alpha-aluminum(III) oxide [R3̄c], (Zn_Al–V_Al) defect complex, charge -1, spin 3/2, about C1 symmetry, nucleus: O with 4 Al at 1.86 to 2.07 Å, 4.86 Å from the atom with the most spin; HSE06 hybrid DFT (remark: the ground state is unsure); principal ¹⁷O hyperfine value (smallest in size): -3.36 MHz; principal ¹⁷O hyperfine value (middle in size): -3.42 MHz; principal ¹⁷O hyperfine value (largest in size): -28.0 MHz; core-polarization part of the isotropic ¹⁷O hyperfine coupling: 6.70 MHz
hafnium(IV) oxide [Pca2₁], (Sc_Hf–Zr_Hf) defect complex, charge 0, spin 1/2, about C1 symmetry, nucleus: O with 1 Sc at 2.16 Å and 2 Hf at 2.24 to 2.25 Å, with the most spin; HSE06 hybrid DFT (remark: the electron may be partly the host's own); principal ¹⁷O hyperfine value (smallest in size): 75.2 MHz; principal ¹⁷O hyperfine value (middle in size): 76.2 MHz; principal ¹⁷O hyperfine value (largest in size): -294 MHz; core-polarization part of the isotropic ¹⁷O hyperfine coupling: 105 MHz